First-principles data

Calculations on Pt₂Rh₂CuAl₃ (Pmmm) (3/3 superlattice) with r2SCAN meta-GGA yield a mean bond length at the Pt site for 8-fold coordination of 2.627 Å.
Calculations on V10PtRh (Pmma) (2 + 2 superlattice) with r2SCAN meta-GGA yield a mean bond length at the Pt site for 8-fold coordination of 2.614 Å.